SrPdSn2Ge (space group I4mm) / r²SCAN / computed band gap: 0.0 eV
Al3 La2 Ni2 (space group C2/m) / r²SCAN / resistivity times mean free path along worst axis: 22.0 ×10⁻¹⁶ Ω m²
Cl1 Li1 Se1 Sr1 (space group R-3m) / r2SCAN+rVV10 / volume: 25 Å³/atom
Ca1 In1 Ni2 (space group Pmma) / r²SCAN / elastic constant (C44): 45.5 GPa / elastic constant (C55): 16.3 GPa / elastic constant (C66): 69.0 GPa
C8H8Cl2O6 (space group P21/c) / HSE / computed least direct gap: 3.81 eV / computed band gap with spin-orbit coupling: 3.81 eV
Sr3ZnAl (space group Cmcm) / r2SCAN+rVV10 / resistivity times mean free path along worst axis: 35.5 ×10⁻¹⁶ Ω m²
Ba1 Ge2 Pd1 Pt1 (space group I-4m2) / r²SCAN / states at the Fermi level per eV per atom of its element (Ba 5d): 0.47 / states at the Fermi level per eV per atom of its element (Pd 4d): 0.33 / states at the Fermi level per eV per atom of its element (Pt 5d): 0.41 / states at the Fermi level per eV per atom of its element (Ge 4s): 0.058 / states at the Fermi level per eV per atom of its element (Ge 4p): 0.53
Ba6Bi3Sb (space group P21/c), 121Sb Mössbauer spectrum / r2SCAN+rVV10 / isomer shift against InSb (Sb): 1.01 mm/s / quadrupole coupling (Sb): -3.50 mm/s / field gradient Vzz (Sb): 7.99 ×10²¹ V/m² / field gradient's asymmetry (Sb): 0.40
Fe1 K1 O8 Se2 (space group C2/m) / r2SCAN+U / mean field temperature: 33 K / Curie Weiss temperature: -34 K / magnon bandwidth: 3.5 meV / fastest magnon speed: 2.9 km/s
F2 O4 Rb1 S1 Sb1 (space group Pna21) / r²SCAN / electron density of states mass: 8.4 m_e / effective density of conduction states at 300 K: 6.1e+20 per cm³ / distance to the next conduction band: 0.00 eV / hole mass: 2.8 m_e / hole density of states mass: 3.3 m_e / effective density of valence states at 300 K: 1.5e+20 per cm³
double perovskite LiBa2ReO6 / r²SCAN / elastic constant (C11): 133 GPa / elastic constant (C12): 75.0 GPa / elastic constant (C44): 69.3 GPa
Sn2SiS4 (space group P21/m) / r2SCAN+rVV10 / electron density of states mass: 1.1 m_e / effective density of conduction states at 300 K: 2.9e+19 per cm³ / distance to the next conduction band: 0.58 eV / hole mass: 0.60 m_e / hole density of states mass: 0.94 m_e / effective density of valence states at 300 K: 2.3e+19 per cm³